{"compound": "a-InGaZnO4 (low density, 5.24 g/cc)", "system": "O atom (neighbours Ga at 1.91 Å (which has 4 O), Zn at 1.95 Å (4 O), In at 2.17 Å (5 O)), defect-free, quenched sample 1", "method": "LAK ΔSCF on r²SCAN geometries", "remark": "not checked against measurements; a learned potential made the glass", "XPS chemical shift ΔE_b of the O 1s level relative to its mean in the defect-free film [eV]": 0.35}
{"compound": "rutile TiO2", "space_group": "P42/mnm", "system": "Al on Ti's site, charge -1, atom: O with 1 Al at 1.91 Å and 2 Ti at 1.92 to 1.94 Å, 1.9 Å from the defect", "method": "r²SCAN ΔSCF", "remark": "such values missed their lab check", "ΔBE(O 1s) vs. defect-free bulk [eV]": -0.01, "initial-state O 1s binding-energy shift with respect to the pristine crystal [eV]": -0.24, "core-hole screening component of the oxygen 1s XPS chemical shift vs. the defect-free crystal [eV]": 0.23}
{"compound": "amorphous Al2O3 between TaN(001) electrodes with 4.8 more O per nm²", "system": "O atom (bonded to 4 Al at 1.82 to 1.96 Å; 4.3 Å into the amorphous Al2O3 from the electrode's outer plane) in a stack", "method": "PBEsol ΔSCF on r²SCAN geometries", "remark": "atoms' shifts narrowly missed their lab check; one small model of the interface; the stack has a lower, rebuilt form; the shift's zero is unsure by a few tenths of an eV", "E_B − ⟨E_B⟩ for O 1s (average taken in amorphous Al2O3, 3–5.5 Å from the metal) [eV]": -0.05, "O 1s binding energy shift due to initial-state effects, relative to the mean over O atoms in the amorphous Al2O3 lying 3 to 5.5 Å from the metal [eV]": -0.09, "screening contribution to the O 1s binding energy shift relative to the average at 3–5.5 Å from the metal in amorphous Al2O3 [eV]": 0.04}
{"compound": "hydroxylated alpha-phase Al2O3 (0001) with 15.3 × 10¹⁴ bridging OH groups per cm²", "system": "O atom (in a molecule with no bond to the surface; bonded to C; accepting 3 H bonds from O) of intact adsorbed hexafluoroacetylacetone (enol), coverage 0.73 per nm²", "method": "PBEsol ΔSCF on r²SCAN+rVV10 geometries", "remark": "not checked against measurements; at best metastable, as a reacted form is lower; less sure, as electrons probably drifted into a level that the hole pulls down; a charge-transfer final state, so the main line may lie higher", "core-level O 1s binding-energy shift (relative to O bonded to C in gaseous Hhfac) [eV]": -1.64}
{"compound": "a-InGaO (In:Ga = 2:1)", "system": "O atom (of a hydroxyl; neighbours In at 2.10 Å (which has 6 O), In at 2.17 Å (5 O); H at 0.966 Å; 0.97 Å from the defect) at interstitial H (charge -1; as a hydroxyl; nearest metals In at 2.4 Å, In at 2.5 Å, In at 2.6 Å, Ga at 2.8 Å and In at 3.1 Å)", "method": "HSE06 ΔSCF on r²SCAN geometries", "remark": "a learned potential made the glass; the structure isn't a minimum in HSE06; it may ionize in a larger cell; metals trap two of the electrons, and in HSE06 such forms are almost never as stable as charge +1; without the cell's charged background, about 0.2 eV higher per unit of positive charge", "XPS chemical shift ΔE_b of the O 1s level relative to its mean in the defect-free film [eV]": 0.15}
{"compound": "hydroxyl-covered monoclinic HfO2(-111) with OH densities of 2.3 nm⁻² (terminal) and 2.3 nm⁻² (bridging)", "system": "O atom (in Cl3MoO; bonded to Mo) of the adsorbed product of the step O-H* + MoOCl4 → O-MoOCl3* + HCl, coverage 0.76 per nm²", "method": "PBEsol ΔSCF on r²SCAN+rVV10 geometries", "remark": "not checked against measurements; the product may have lower forms; less sure, as electrons probably drifted into a level that the hole pulls down", "O 1s binding energy minus that of O bonded to Mo in gaseous MoOCl4 [eV]": -2.98}
{"compound": "clean (110) surface of molybdenum", "system": "O atom (in C5MoO5; bonded to C, and to Mo of the surface) of the adsorbed product of the step Mo(CO)6 → Mo(CO)5* + CO*, coverage 0.89 per nm²", "method": "PBEsol ΔSCF on r²SCAN+rVV10 geometries", "remark": "not checked against measurements; the product may have lower forms", "O 1s XPS chemical shift (work function of the adsorbate-free surface added) from O bound to C in gas-phase molybdenum hexacarbonyl [eV]": -4.13}
{"compound": "rutile GeO2", "system": "Al_Ge–H_i center, charge 0, atom: O with 2 Ge at 1.86 to 1.87 Å and 1 Al at 1.88 Å, 1.9 Å from the defect", "method": "r²SCAN ΔSCF", "remark": "such values missed their lab check", "ΔBE(O 1s) vs. defect-free bulk [eV]": -0.41, "initial-state O 1s binding-energy shift with respect to the pristine crystal [eV]": -0.61, "core-hole screening component of the oxygen 1s XPS chemical shift vs. the defect-free crystal [eV]": 0.20}
{"compound": "amorphous Si3N4 capped with amorphous Al2O3", "system": "O atom (bonded to 2 Si at 1.61 to 1.69 Å with an angle of 139°; 0.6 Å into the amorphous Si3N4 from the interface) in a stack", "method": "PBEsol ΔSCF on HSE06 geometries", "remark": "atoms' shifts narrowly missed their lab check; one small model of the interface; the band offset between the layers probably has the wrong sign", "O 1s XPS peak shift towards higher binding energy from the average position inside the amorphous Al2O3 [eV]": 0.45, "initial-state contribution to the O 1s core-level shift relative to the mean line inside the amorphous Al2O3 [eV]": 0.58, "O 1s binding-energy shift due to final-state effects (reference: average line inside the amorphous Al2O3 film) [eV]": -0.13}
{"compound": "In2O3 (amorphous)", "system": "O atom (of a hydroxyl; neighbours In at 2.25 Å (which has 5 O), In at 2.30 Å (6 O), In at 2.35 Å (6 O); H at 0.996 Å; 1.0 Å from the defect) at interstitial H (charge +1; as a hydroxyl; nearest metals In at 2.6 Å, In at 2.6 Å, In at 2.9 Å, In at 3.0 Å and In at 3.2 Å)", "method": "LAK ΔSCF on r²SCAN geometries", "remark": "a learned potential made the glass; without the cell's charged background, about 0.2 eV higher per unit of positive charge", "XPS chemical shift ΔE_b of the O 1s level relative to its mean in the defect-free film [eV]": 1.60}
{"compound": "clean NiAl(110) surface", "system": "O atom (bonded to C; O-C 1.17 Å) of intact adsorbed Co(CO)3(NO), coverage 1.08 per nm²", "method": "r²SCAN ΔSCF on r²SCAN+rVV10 geometries", "remark": "not checked against measurements", "O 1s XPS chemical shift referenced to O bonded to C in the free Co(CO)3(NO) molecule after addition of the adsorbate-free surface's work function [eV]": -3.90, "O 1s binding-energy shift excluding final-state relaxation, relative to O bound to C in gaseous Co(CO)3(NO) and aligned to the vacuum level by adding the adsorbate-free work function [eV]": -0.91, "core-hole screening part of the O 1s CLS relative to O bonded to C in an isolated Co(CO)3(NO) molecule, with the pre-adsorption surface work function added to the binding energy [eV]": -2.99}
{"compound": "a-InZnO (In:Zn = 1:3)", "system": "O atom (neighbours Zn at 1.98 Å (which has 4 O), In at 2.12 Å (5 O), In at 2.13 Å (5 O), In at 2.31 Å (6 O)), defect-free, quenched sample 2", "method": "LAK ΔSCF on r²SCAN geometries", "remark": "not checked against measurements; a learned potential made the glass", "XPS chemical shift ΔE_b of the O 1s level relative to its mean in the defect-free film [eV]": -0.31}
{"compound": "a-InZnO (In:Zn = 1:2)", "system": "O atom (neighbours Zn at 1.91 Å (which has 4 O), Zn at 1.94 Å (4 O), Zn at 1.97 Å (4 O), Zn at 2.01 Å (4 O)), defect-free, quenched sample 2", "method": "LAK ΔSCF on r²SCAN geometries", "remark": "not checked against measurements; a learned potential made the glass", "XPS chemical shift ΔE_b of the O 1s level relative to its mean in the defect-free film [eV]": 0.23}
{"compound": "amorphous InGaZnO_x (In/Ga/Zn molar ratio 3/1/2)", "system": "O atom (of a hydroxyl; neighbours In at 2.20 Å (which has 6 O), In at 2.20 Å (4 O), In at 2.25 Å (6 O); H at 0.999 Å; 1.0 Å from the defect) at an O vacancy holding two H (charge +2; as one H on metal and a hydroxyl; the missing O was bonded to 2 In, 1 Ga and 1 Zn; nearest metals In at 2.0 Å, In at 2.2 Å, Ga at 2.2 Å, Zn at 2.9 Å and Ga at 3.4 Å)", "method": "LAK ΔSCF on r²SCAN geometries", "remark": "a learned potential made the glass; without the cell's charged background, about 0.2 eV higher per unit of positive charge", "XPS chemical shift ΔE_b of the O 1s level relative to its mean in the defect-free film [eV]": 1.36}
{"compound": "amorphous InGaZnO_x (In/Ga/Zn molar ratio 1/1/4)", "system": "O atom (of a hydroxyl; neighbours In at 2.27 Å (which has 6 O), In at 2.32 Å (6 O), In at 2.44 Å (5 O); H at 1.004 Å; 1.0 Å from the defect) at interstitial H (charge -1; as a hydroxyl; nearest metals Ga at 2.5 Å, In at 2.5 Å, In at 2.6 Å, In at 2.7 Å and Zn at 2.8 Å)", "method": "HSE06 ΔSCF on r²SCAN geometries", "remark": "a learned potential made the glass; it may ionize in a larger cell; metals trap two of the electrons, and in HSE06 such forms are almost never as stable as charge +1; includes a lasting rearrangement of the glass; without the cell's charged background, about 0.2 eV higher per unit of positive charge", "XPS chemical shift ΔE_b of the O 1s level relative to its mean in the defect-free film [eV]": 0.46}
{"compound": "low-cristobalite SiO2 (101) facet terminated by single silanols at 4.9/nm²", "system": "O atom (bonded to W) of intact adsorbed WOF4, coverage 0.61 per nm²", "method": "HSE06 ΔSCF on r²SCAN+rVV10 geometries", "remark": "not checked against measurements", "O 1s binding energy minus that of O bonded to W in gaseous WOF4 [eV]": -1.42}